First-principles data

amorphous-phase HfO2, θ(F) = 6.7 nm⁻², reaction Hf* + 4 F* + 3 Al(CH3)3(g) → Hf vacancy + HfF(CH3)3(g) + 3 AlF(CH3)2(g) at a top Hf atom (originally bonded to 5 F and 1 O), surface unit cell of 1.19 nm² by RPBE//r²SCAN+rVV10 (remark: r2SCAN+rVV10 missed its lab check on which materials etch; one patch of a glass that a learned potential made; the surface is metastable, as it has a lower form) -> ΔE_rxn per atom removed (overall reaction) 2.35 eV
adatom-bearing Rh(111), reaction Rh* + HCOOH(g) → Rh(HCOO)(g) + 0.5 H2(g) at the added Rh atom (originally bonded to 3 Rh), surface unit cell of 1.55 nm² by r²SCAN+rVV10 (remark: not checked against measurements; r2SCAN+rVV10's magnetism here may be an artefact) -> ΔE_rxn per atom removed (overall reaction) 3.07 eV
bulk solid phase of ZnO (P63mc), etch reaction ZnO(s) + 2 HCl(g) + THF(g) → ZnCl2(THF)(g) + H2O(g) by r²SCAN+rVV10 -> ΔE_rxn per atom removed (overall reaction) -0.73 eV
clean MgO(100) slab, reaction Mg* + 2 HCl(g) + CO(g) → Mg vacancy holding 2 H + MgCl2(CO)(g) at a top Mg atom (originally bonded to 5 O), surface unit cell of 1.41 nm² by ωB97M-V//r²SCAN+rVV10 (remark: not checked against measurements) -> ΔE_rxn per atom removed (overall reaction) 0.68 eV
β-ZrF4 (100) surface, reaction Zr* + 4 F* + TMEDA(g) → Zr vacancy + ZrF4(TMEDA)(g) (TMEDA = tetramethylethylenediamine) at a top Zr atom (originally bonded to 6 F), surface unit cell of 1.54 nm² by ωB97M-V//r²SCAN+rVV10 (remark: not checked against measurements) -> ΔE_rxn per atom removed (overall reaction) 1.42 eV
bulk solid phase of MgCl2 (R-3m), etch reaction MgCl2(s) + 2 H2(g) → MgH2(g) + 2 HCl(g) by ωB97M-V//r²SCAN+rVV10 (remark: only r2SCAN+rVV10 has a lab check's verdict) -> ΔE_rxn per atom removed (overall reaction) 6.39 eV
fluorinated monoclinic ZrO2(-111), with 18.0 F per nm², reaction Zr* + 4 F* + 4 SiH4(g) → Zr vacancy + ZrH4(g) + 4 SiH3F(g) at a top Zr atom (originally bonded to already come out onto the surface, 6.4 Å from its site, and has 6 F), in a rebuilt form of the surface, 1.33 nm² cell by r²SCAN+rVV10 (remark: this method missed its lab check on which materials etch; the surface has many rebuilt forms, and lower ones may exist; the surface is metastable, as it has a lower form) -> ΔE_rxn per atom removed (overall reaction) 7.59 eV
Cu bulk (Fm-3m), etch reaction Cu(s) + H(Me2amd)(g) → Cu(Me2amd)(g) + 0.5 H2(g) (Me2amd = N,N'-dimethylacetamidinate) by r²SCAN+rVV10 -> ΔE_rxn per atom removed (overall reaction) 3.38 eV
(110) NiF2 surface, reaction Ni* + 2 F* + 2 CH4(g) → Ni vacancy + Ni(CH3)2(g) + 2 HF(g) at a top Ni atom (originally bonded to 5 F), surface unit cell of 1.20 nm² by RPBE//r²SCAN+rVV10 (remark: r2SCAN+rVV10 missed its lab check on which materials etch; another spin state is close in energy) -> ΔE_rxn per atom removed (overall reaction) 4.70 eV
ZnCl2(100) (δ polymorph), reaction Zn* + 2 Cl* + HNMe2(g) → Zn vacancy + ZnCl(NMe2)(g) + HCl(g) at a top Zn atom (originally bonded to 4 Cl), surface unit cell of 1.82 nm² by rev-vdW-DF2//r²SCAN+rVV10 (remark: r2SCAN+rVV10 missed its lab check on which materials etch) -> ΔE_rxn per atom removed (overall reaction) 3.38 eV
six-coordinated surface site of ScF3(100), reaction Sc* + 3 F* + 2 SiI4(g) → Sc vacancy + ScFI2(g) + 2 SiFI3(g) at a top Sc atom (originally bonded to 6 F), surface unit cell of 1.62 nm² by r²SCAN+rVV10 (remark: this method missed its lab check on which materials etch; includes a rearrangement of the surface; the vacancy's form may be peculiar to r2SCAN+rVV10) -> ΔE_rxn per atom removed (overall reaction) 3.80 eV
(111) CaF2 surface, reaction Ca* + 2 F* + CH3COOH(g) → Ca vacancy + CaF(CH3COO)(g) + HF(g) at a top Ca atom (originally bonded to 7 F), surface unit cell of 1.52 nm² by HSE06-D3(BJ)//r²SCAN+rVV10 (remark: r2SCAN+rVV10 missed its lab check on which materials etch) -> ΔE_rxn per atom removed (overall reaction) 6.01 eV
(110) ZnF2 surface, reaction Zn* + 2 F* + 2 HCl(g) → Zn vacancy + ZnCl2(g) + 2 HF(g) at a top Zn atom (originally bonded to 5 F), surface unit cell of 1.65 nm² by rev-vdW-DF2//r²SCAN+rVV10 (remark: r2SCAN+rVV10 missed its lab check on which materials etch) -> ΔE_rxn per atom removed (overall reaction) 1.88 eV
(100) HfF4 surface, reaction Hf* + 4 F* + CH3OH(g) → Hf vacancy + HfF3(OCH3)(g) + HF(g) at a top Hf atom (originally bonded to 6 F), surface unit cell of 1.52 nm² by r²SCAN+rVV10 (remark: this method missed its lab check on which materials etch) -> ΔE_rxn per atom removed (overall reaction) 4.01 eV
bulk solid phase of LaF3 (P-3c1), etch reaction LaF3(s) + 3 CH4(g) → La(CH3)3(g) + 3 HF(g) by RPBE//r²SCAN+rVV10 (remark: only r2SCAN+rVV10 has a lab check's verdict) -> ΔE_rxn per atom removed (overall reaction) 10.76 eV
bare bixbyite-type Y2O3(111), reaction Y* + 3 HCl(g) + CO(g) → Y vacancy holding 3 H + YCl3(CO)(g) at a top Y atom (originally bonded to 5 O), surface unit cell of 1.94 nm² by r²SCAN+rVV10 (remark: not checked against measurements) -> ΔE_rxn per atom removed (overall reaction) -0.85 eV
CuCl(110), reaction Cu* + Cl* + 2 CNCH3(g) → Cu vacancy + CuCl(CNCH3)2(g) at a top Cu atom (originally bonded to 3 Cl), 1.60 nm² cell by r²SCAN+rVV10 (remark: not checked against measurements; the whole slab distorted, so it may not be the real surface) -> ΔE_rxn per atom removed (overall reaction) -0.25 eV
bulk solid phase of Ga2O3 (C2/m), etch reaction 1/2 Ga2O3(s) + 3 HCl(g) + NH3(g) → GaCl3(NH3)(g) + 1.5 H2O(g) by rev-vdW-DF2//r²SCAN+rVV10 (remark: only r2SCAN+rVV10 has a lab check's verdict) -> ΔE_rxn per atom removed (overall reaction) -1.47 eV
six-coordinated surface site of GaF3(01-12), reaction Ga* + 3 F* + 3 HCl(g) → Ga vacancy + GaCl3(g) + 3 HF(g) at a top Ga atom (originally bonded to 6 F), surface unit cell of 2.01 nm² by rev-vdW-DF2//r²SCAN+rVV10 (remark: r2SCAN+rVV10 missed its lab check on which materials etch) -> ΔE_rxn per atom removed (overall reaction) 2.51 eV
F-terminated α-Al2O3(0001) (10.2 F/nm²), reaction Al* + 3 F* + 2 Zn(C2H5)2(g) → Al vacancy + AlF(C2H5)2(g) + 2 ZnF(C2H5)(g) at a top Al atom (originally bonded to 3 F and 3 O), reconstructed surface, 1.37 nm² cell by ωB97M-V//r²SCAN+rVV10 (remark: r2SCAN+rVV10 missed its lab check on which materials etch; the starting site has a lower form; the surface has many rebuilt forms, and lower ones may exist) -> ΔE_rxn per atom removed (overall reaction) 5.93 eV
fluorinated anatase TiO2(101) carrying 10.3 F/nm², reaction Ti* + 4 F* + 2 HCl(g) → Ti vacancy + TiF2Cl2(g) + 2 HF(g) at a top Ti atom (originally bonded to 4 O and 2 F), surface unit cell of 1.16 nm² by r²SCAN+rVV10 (remark: this method missed its lab check on which materials etch) -> ΔE_rxn per atom removed (overall reaction) 4.05 eV
bulk solid phase of ZrF4 (C2/c), etch reaction ZrF4(s) + 2 PMe3(g) → ZrF4(PMe3)2(g) by r²SCAN+rVV10 -> ΔE_rxn per atom removed (overall reaction) 0.93 eV
amorphous AlF3, reaction Al* + 3 F* + 2 Sn(acac)2(g) → Al vacancy + AlF(acac)2(g) + 2 SnF(acac)(g) at a top Al atom (originally bonded to 5 F), 1.39 nm² cell by ωB97M-V//r²SCAN+rVV10 (remark: r2SCAN+rVV10 missed its lab check on which materials etch; one site of one small amorphous model) -> ΔE_rxn per atom removed (overall reaction) 2.72 eV
bulk SrF2 (Fm-3m), etch reaction SrF2(s) + H(Me2amd)(g) → SrF(Me2amd)(g) + HF(g) (Me2amd = N,N'-dimethylacetamidinate) by RPBE//r²SCAN+rVV10 (remark: only r2SCAN+rVV10 has a lab check's verdict) -> ΔE_rxn per atom removed (overall reaction) 3.80 eV
CoCl2(10-14) with one added CoCl2 unit, reaction Co* + 2 Cl* + 2 H(Me2amd)(g) → Co(Me2amd)2(g) + 2 HCl(g) (Me2amd = N,N'-dimethylacetamidinate) at the added Co atom (originally bonded to 4 Cl), 1.49 nm² cell by RPBE//r²SCAN+rVV10 (remark: r2SCAN+rVV10 missed its lab check on which materials etch; another spin state is close in energy; its electronic state is in doubt) -> ΔE_rxn per atom removed (overall reaction) 1.02 eV
(10-14) FeCl2 surface, reaction Fe* + 2 Cl* + 2 PMe3(g) → Fe vacancy + FeCl2(PMe3)2(g) at a top Fe atom (originally bonded to 5 Cl), surface unit cell of 1.50 nm² by RPBE//r²SCAN+rVV10 (remark: not checked against measurements; includes a rearrangement of the surface; its electronic state is in doubt; the vacancy's form may be peculiar to r2SCAN+rVV10) -> ΔE_rxn per atom removed (overall reaction) -1.66 eV
amorphous AlOF, reaction Al* + 3 F* + H(Me2amd)(g) → Al vacancy + AlF2(Me2amd)(g) + HF(g) (Me2amd = N,N'-dimethylacetamidinate) at a top Al atom (originally bonded to 4 F and 2 O), in a rebuilt form of the surface, 1.39 nm² cell by ωB97M-V//r²SCAN+rVV10 (remark: r2SCAN+rVV10 missed its lab check on which materials etch; one site of one small amorphous model) -> ΔE_rxn per atom removed (overall reaction) 5.00 eV
(100) LiF surface, reaction Li* + F* + PMe3(g) → Li vacancy + LiF(PMe3)(g) at a top Li atom (originally bonded to 5 F), surface unit cell of 1.18 nm² by ωB97M-V//r²SCAN+rVV10 (remark: not checked against measurements) -> ΔE_rxn per atom removed (overall reaction) 3.40 eV
a-HfOF2, reaction Hf* + 4 F* + SiCl4(g) → Hf vacancy + HfF3Cl(g) + SiFCl3(g) at a top Hf atom (originally bonded to 6 F), surface unit cell of 1.39 nm² by RPBE//r²SCAN+rVV10 (remark: r2SCAN+rVV10 missed its lab check on which materials etch; one site of one small amorphous model) -> ΔE_rxn per atom removed (overall reaction) 0.51 eV
(110) MgF2 surface, reaction Mg* + 2 F* + 2 Ga(NMe2)3(g) → Mg vacancy + Mg(NMe2)2(g) + 2 GaF(NMe2)2(g) at a top Mg atom (originally bonded to 5 F), surface unit cell of 1.58 nm² by rev-vdW-DF2//r²SCAN+rVV10 (remark: r2SCAN+rVV10 missed its lab check on which materials etch) -> ΔE_rxn per atom removed (overall reaction) 6.85 eV
fluorinated bixbyite In2O3(111) with 3.4 F/nm², reaction In* + 3 F* + HBr(g) → In vacancy + InF2Br(g) + HF(g) at a top In atom (originally bonded to 3 O and 3 F), surface unit cell of 1.78 nm² by HSE06-D3(BJ)//r²SCAN+rVV10 (remark: r2SCAN+rVV10 missed its lab check on which materials etch) -> ΔE_rxn per atom removed (overall reaction) 5.19 eV
adatom-bearing Co(0001), reaction Co* + CO(g) → Co(CO)(g) at the added Co atom (originally bonded to 3 Co), surface unit cell of 1.31 nm² by r²SCAN+rVV10 (remark: not checked against measurements) -> ΔE_rxn per atom removed (overall reaction) 2.37 eV